First-principles data

[optB86b-vdW] NpAlGa in P6/mmm, under biaxial strain of +1.2% in the (0001) plane: magnetic moment per atom = 1.16 Bohr magnetons per atom
[PBEsol] HfCrRuAl in F-43m, under biaxial strain of +2.4% in the (111) plane (remark: doubtful: the k-mesh, or the interpolation on it, may be too coarse): magnetic moment per atom = 0.75 Bohr magnetons per atom
[r2SCAN] MgGeAs2 in I-42d, +2.4% biaxial strain in the (100) plane, other dimensions held: average electron effective mass = 0.09 m_0
[DD-r²SCANH] YScO₄ in Cm, under biaxial strain of +0.5% in the (001) plane: calculated direct gap Eg,dir = 6.343 eV
[DD-RSH-CAM] Li2PtCl6 in Fm-3m: calculated Eg = 4.38 eV
[PBEsol] γ-Ni: density of electronic states g(E) within roughly 0.2 eV on either side of the Fermi level = 1.675 states/eV per atom, mean magnitude of the group velocity on the Fermi surface = 2.790 10⁵ m/s, spin polarization P close to the Fermi level = -79.82 %, modulus of rigidity (Hill average) = 105.7 GPa, VRH-averaged elastic modulus E = 274.4 GPa, elastic stiffness constant C11 = 312.5 GPa [measured: shear modulus = 76 GPa (electroformed), Young's modulus = 207 GPa, C11 = 246.5 GPa (fcc)]
[HSE06+D3] NbS3-I in P-1, +3% shear strain between [100] and [010]: mean nearest-neighbor separation = 2.230 angstrom, minimum first-shell coordination distance d_min of Nb = 2.432 angstrom, longest Nb bond length in the first coordination shell = 2.654 angstrom
[M06-SX] CSe₂ in P4₂/mnm: calculated direct gap Eg,dir = 3.325 eV